Computed values

At the HSE06-D3(BJ)//r2SCAN+rVV10 level, the reaction N-H* + RuCp2 → N-Ru(C5H5)* + CpH (RuCp2 = bis(cyclopentadienyl)ruthenium) at a full inhibitor layer of acetylacetone (enol) (bound by Hacac + NH2* → C5H7O2* + NH3; 3.4 per nm²) on amorphous Si3N4, surface groups: 4.3 NH2/nm² + 4.3 NH/nm² (supercell area of 1.16 nm²) (remark: not checked against measurements; from a constrained structure, not a true saddle; its edge-sharing tetrahedra may be unusually reactive; one patch of a glass that a learned potential made; the slab has a lower form) shows an E_TS relative to the separated reactants of 5.92 eV, an activation energy from the adsorbed state of 6.54 eV and a TS energy on the inhibited surface relative to that on the uninhibited surface, each at its best site of 4.06 eV. At the rev-vdW-DF2//r2SCAN+rVV10 level, the reaction Hf(NO3)4 → HfN4O12* (with its ring open) at a full inhibitor layer of bis(dimethylamino)dimethylsilane (bound by SiMe2(NMe2)2 → SiC6H17N2* + ½ H2; 1.9 per nm²) on bare Ru(0001) (1.57 nm² cell) (remark: not checked against measurements; the inhibitors move aside, over an unknown barrier) shows an E_TS relative to the separated reactants of -2.04 eV, an activation energy from the adsorbed state of 0.21 eV and an adsorbed-product state energy with respect to the isolated reactants of -3.21 eV.